First-principles data

Formula & Space group & System & Functional & Remark & Result \\
\hline
amorphous 1:1:4 indium-gallium-zinc oxide & - & Ga atom (bonded to 4 O; 3.58 Å from the defect) at interstitial H (charge -1; as H on metal; nearest metals In at 1.8 Å, In at 2.0 Å, Zn at 3.0 Å, Zn at 3.0 Å and Zn at 3.2 Å) & LAK on r2SCAN geometries & such values missed their lab check; a learned potential made the glass; usually not the lowest form at this charge; includes a lasting rearrangement of the glass & gallium-71 quadrupolar coupling C_Q -11.2 MHz \\
Al(111) with 3.6 Br per nm² on its terrace & - & etch step *AlBr + *Br → AlBr2(g) (the Al is an adatom, and takes Br from the terrace), 1.10 nm² cell & rev-vdW-DF2//r2SCAN+rVV10 & not checked against measurements; another form of the site takes a further ligand with no barrier; the open-shell product is less sure; the saddle may be that of another motion & highest overall barrier between any state and a later state, with the desorption step counted 2.26 eV \\
2H-molybdenum disulfide & - & Sr substitutional on Mo, chemical potentials referenced to the elemental phases & HSE & not converged with the cell's size; a hybrid suits this metal reservoir poorly; not checked against measurements & ΔE$_f$(q = 0) with the Fermi energy at the VBM 5.44 eV \\
gaseous IrFCl3 & - & name: trichlorofluoroiridium & ωB97X-D3(BJ) & - & zero-point energy 0.164 eV; lowest vibrational frequency in the harmonic approximation 24 cm-1; ω$_{max}$ (harmonic) 658 cm-1 \\
bare Mo(110) & - & reaction MoCl5 → MoCl5* (between the inhibitors) at a full inhibitor layer of butanethiol (bound by BuSH → C4H9S* + ½ H2; 5.9 per nm²), less one molecule per cell,, 1.54 nm² cell & optB88-vdW//r2SCAN+rVV10 & not checked against measurements; the inhibitors move aside, over an unknown barrier & adsorbed-product state energy with respect to the isolated reactants -3.68 eV \\
bond cleavage in MoO(NH)Cl$_2$* yielding Mo(NH)Cl$_2$* and O* on the Mo/N-terminated (001) facet of β-phase Mo$_2$N & - & - & r2SCAN+rVV10//rev-vdW-DF2 & the same calculation in rev-vdW-DF2 missed its lab check; the program warned about an electronic state & energy barrier for the surface reaction from the adsorbed initial state 1.84 eV \\
tetragonal strontium titanate & - & La substitutional on Sr, charge +1, atom: Sr with 12 O at 2.64 to 2.90 Å, 3.9 Å from the defect & PBEsol ΔSCF on r2SCAN geometries & such values missed their lab check, which had only other elements & Sr 3d BE shift vs. pristine crystal -0.07 eV \\
H/Ge(001)-(2×1), H-covered everywhere but the reaction site & - & reaction Ge2H6(g) → Ge2H5* + H* (dissociative adsorption) at the two atoms of one dimer (bare Ge and bare Ge), A = 2.56 nm² per surface cell & transition-state theory on rev-vdW-DF2//r2SCAN+rVV10 & r2SCAN+rVV10 missed its lab check on barriers & log10 of the reaction rate per free site in s⁻¹ from the gas at 1 Torr and 300 °C 0.0; log10 of the reaction rate per free site in s⁻¹ from the gas at 1 Torr and 400 °C 0.2; log10 of the reaction rate per free site in s⁻¹ from the gas at 1 Torr and 500 °C 0.4; log10 of the rate constant in s⁻¹ from the adsorbed state at 300 °C 7.3; log10 of the rate constant in s⁻¹ from the adsorbed state at 400 °C 8.0; log10 of the rate constant in s⁻¹ from the adsorbed state at 500 °C 8.6 \\
diamond cubic silicon & Fd$\bar{3}$m, #227 & N at a substitutional site, net spin moment: 0 μB for charge +1, 1 μB for charge 0 & DD-r2SCAN & the carrier changes its orbital on the way; such barriers missed their lab check, and real ones can be far lower & classical h⁺ capture barrier (CCD curve crossing, q$_{initial}$ = 0) 0.02 eV; activation barrier for capture of a hole at charge 0, Marcus model 0.00 eV \\
hydroxylated (101) surface of α-cristobalite SiO$_2$, 4.9 OH nm⁻², all single silanols & - & reaction O-H* + Y(MeCp)3 → O-Y(MeCp)2* + MeCpH (first ligand exchange), A = 1.63 nm² per surface cell & ωB97M-V//r2SCAN+rVV10 & r2SCAN+rVV10 missed its lab check on barriers & transition-state energy relative to the adsorbed state 0.78 eV; TS energy vs. separated reactants -0.70 eV; E$_b$,rev referenced to the adsorbed products 0.92 eV; energetic span δE, max(E$_j$ − E$_i$) with state j after state i, desorption included 0.79 eV \\
amorphous InGaZnO4 of low density (4.75 g/cm³) & - & O atom (bonded to 3 In and 1 Zn at 2.09 to 2.23 Å), defect-free, quenched sample 2 & HSE06 on r2SCAN geometries & such values missed their lab check; a learned potential made the glass & ¹⁷O quadrupole coupling C_Q (eQV_zz/h) 3.29 MHz \\
cleavage of hydrogen from surface-bound CH$_2$, with CH and H both staying adsorbed, on NbSi$_2$(10$\bar{1}$2) terminated by silicon & - & - & harmonic transition-state theory on r2SCAN+rVV10//rev-vdW-DF2 & the same calculation in rev-vdW-DF2 missed its lab check on barriers & base-10 logarithm of the forward reaction rate constant in s⁻¹ at 200 °C 7.4; base-10 logarithm of the forward reaction rate constant in s⁻¹ at 300 °C 8.4; base-10 logarithm of the forward reaction rate constant in s⁻¹ at 400 °C 9.1; log10 of the backward rate constant in site⁻¹ s⁻¹ at 300 °C and unit coverages 6.1 \\